Within r²SCAN+rVV10, CuO [#64] is found to have a DOS within ~0.4 eV of E_F of 0.681 states/eV per atom.
YSc2N3 [P-3m1] (-2.4% biaxial strain in the (0001) plane) was studied in MACE-MPA-0+D3(BJ) (machine-learned potential), where its lowest zone-center optical phonon frequency (negative if imaginary) equals 159.6 cm^-1.